DFT results

dissociation of adsorbed C6H6 into adsorbed cyclo[CCHCHCHCHCH] and adsorbed H on Ru(10-11) by harmonic transition-state theory on RPBE//rev-vdW-DF2 => log10 of the forward rate constant in s⁻¹ (200 °C) 8.0, log10 of the forward rate constant in s⁻¹ (300 °C) 8.9, log10 of the forward rate constant in s⁻¹ (400 °C) 9.5, log10 of the backward rate constant in s⁻¹ (300 °C, per site at unit coverages) 7.6, log10 of the reaction probability per collision from the gas (300 °C) -0.9
the reaction Ni(CH2CHCH2)2* → Ni(CH2CHCH2)* + CH2CHCH2* on Ni/Si-terminated NiSi(111) by harmonic transition-state theory on RPBE//rev-vdW-DF2 => log10 of the forward rate constant in s⁻¹ (200 °C) 4.3, log10 of the forward rate constant in s⁻¹ (300 °C) 5.7, log10 of the forward rate constant in s⁻¹ (400 °C) 6.7, log10 of the backward rate constant in s⁻¹ (300 °C, per site at unit coverages) -7.0, log10 of the reaction probability per collision from the gas (300 °C) 0.0
the reaction CHCHCO* → C2H2* + CO* on Rh(211) by harmonic transition-state theory on optB88-vdW//rev-vdW-DF2 (remark: the same calculation in rev-vdW-DF2 missed its lab check on barriers) => log10 of the forward rate constant in s⁻¹ (200 °C) 8.3, log10 of the forward rate constant in s⁻¹ (300 °C) 9.2, log10 of the forward rate constant in s⁻¹ (400 °C) 9.9, log10 of the backward rate constant in s⁻¹ (300 °C, per site at unit coverages) -0.8
dissociation of adsorbed N2H4 into 2 adsorbed NH2 on Mo(110) with 7.1 preadsorbed NH per nm², surface cell area 1.12 nm² by harmonic transition-state theory on r2SCAN+rVV10//rev-vdW-DF2 (remark: the same calculation in rev-vdW-DF2 missed its lab check on clean surfaces' barriers; the layer has a lower arrangement that the search missed; the search may have missed a lower arrangement of the layer) => log10 of the forward rate constant in s⁻¹ (200 °C) 10.3, log10 of the forward rate constant in s⁻¹ (300 °C) 10.9, log10 of the forward rate constant in s⁻¹ (400 °C) 11.3, log10 of the backward rate constant in s⁻¹ (300 °C, per site at unit coverages) -17.1
loss of one I atom from adsorbed SiIN(CH3)2 to the surface, forming SiN(CH3)2* and I*, on Si-terminated TiSi2 (C54) (111) by harmonic transition-state theory on optB88-vdW//rev-vdW-DF2 (remark: the same calculation in rev-vdW-DF2 missed its lab check on barriers) => log10 of the forward rate constant in s⁻¹ (200 °C) 9.6, log10 of the forward rate constant in s⁻¹ (300 °C) 10.4, log10 of the forward rate constant in s⁻¹ (400 °C) 10.9, log10 of the backward rate constant in s⁻¹ (300 °C, per site at unit coverages) 10.5
SiHCl3* dissociation into SiCl3* and H* on the Si-terminated (112) surface of tetragonal MoSi2 with 16.9 preadsorbed F atoms per nm², surface cell area 1.24 nm² by harmonic transition-state theory on r2SCAN+rVV10//rev-vdW-DF2 (remark: the same calculation in rev-vdW-DF2 missed its lab check on clean surfaces' barriers; the surface itself rearranges; the layer rearranges into a higher form than its reference, and a lower one may exist; may include a further rebuilding of the surface; further bonds break past the saddle) => log10 of the forward rate constant in s⁻¹ (200 °C) -27.0, log10 of the forward rate constant in s⁻¹ (300 °C) -20.1, log10 of the forward rate constant in s⁻¹ (400 °C) -15.3, log10 of the backward rate constant in s⁻¹ (300 °C, per site at unit coverages) -9.7, log10 of the reaction probability per collision from the gas (300 °C, if the layer doesn't block it) -32.8
reaction Al(N(CH3)2)2(Cp)* → Al(N(CH3)2)(Cp)* + N(CH3)2* on Al-terminated RuAl(100) by harmonic transition-state theory on RPBE//rev-vdW-DF2 => log10 of the forward rate constant in s⁻¹ (200 °C) 6.2, log10 of the forward rate constant in s⁻¹ (300 °C) 7.5, log10 of the forward rate constant in s⁻¹ (400 °C) 8.4, log10 of the backward rate constant in s⁻¹ (300 °C, per site at unit coverages) 7.1, log10 of the reaction probability per collision from the gas (300 °C) -5.3
reaction Sc(CH3)Cp2* → ScCp2* + CH3* on Al/Sc-terminated Al3Sc(111) by harmonic transition-state theory on r2SCAN+rVV10//rev-vdW-DF2 (remark: the same calculation in rev-vdW-DF2 missed its lab check on barriers; the barrier may be far too high, as the path may not begin at the reactant's lowest pose; the saddle is mainly another motion than the bond's breaking) => log10 of the forward rate constant in s⁻¹ (200 °C) 5.2, log10 of the forward rate constant in s⁻¹ (300 °C) 6.6, log10 of the forward rate constant in s⁻¹ (400 °C) 7.6, log10 of the backward rate constant in s⁻¹ (300 °C, per site at unit coverages) 3.9
reaction Ir(MeCp)(chd)* + O* → Ir(cyclo[CH2CHCHCHCHCH])(MeCp)* + OH* on Ir(111) precovered with 5.0 O per nm², 1.61 nm² cell, chd: 1,3-cyclohexadiene by harmonic transition-state theory on RPBE//rev-vdW-DF2 (remark: may be too fast, as any rise to the separated fragments isn't counted) => log10 of the forward rate constant in s⁻¹ (200 °C, per site at unit coverages) 6.0, log10 of the forward rate constant in s⁻¹ (300 °C, per site at unit coverages) 7.3, log10 of the forward rate constant in s⁻¹ (400 °C, per site at unit coverages) 8.3
surface reaction SiCl2I2(a) → SiCl2I(a) + I(a) on the Si termination of TiSi(210) (unit cell axes b < c < a) by harmonic transition-state theory on rev-vdW-DF2 (remark: this method missed its lab check on barriers; an adsorbate has partly split; the barrier may be too low, as DFT didn't follow the whole path; it probably has a faster way to split) => log10 of the forward rate constant in s⁻¹ (200 °C) 11.8, log10 of the forward rate constant in s⁻¹ (300 °C) 11.9, log10 of the forward rate constant in s⁻¹ (400 °C) 12.0
the reaction CH2NH* → CH2N* + H* on Al-terminated θ-CuAl2(001) by harmonic transition-state theory on r2SCAN+rVV10//rev-vdW-DF2 (remark: the same calculation in rev-vdW-DF2 missed its lab check on barriers) => log10 of the forward rate constant in s⁻¹ (200 °C) -1.7, log10 of the forward rate constant in s⁻¹ (300 °C) 1.0, log10 of the forward rate constant in s⁻¹ (400 °C) 2.8, log10 of the backward rate constant in s⁻¹ (300 °C, per site at unit coverages) 5.6, log10 of the reaction probability per collision from the gas (300 °C) 0.0
NC(O)O* dissociation to CO2* + N* at the (111) surface of copper by harmonic transition-state theory on r2SCAN+rVV10//rev-vdW-DF2 (remark: the same calculation in rev-vdW-DF2 missed its lab check on barriers) => log10 of the forward rate constant in s⁻¹ (200 °C) 7.6, log10 of the forward rate constant in s⁻¹ (300 °C) 8.6, log10 of the forward rate constant in s⁻¹ (400 °C) 9.4, log10 of the backward rate constant in s⁻¹ (300 °C, per site at unit coverages) 9.7